According to r2SCAN+rVV10, one Na atom on free-standing monolayer 1H-MoS2 with a vacancy of one Mo and all its six S neighbours (where it lands) has a closest Na–S distance of 3.29 Å.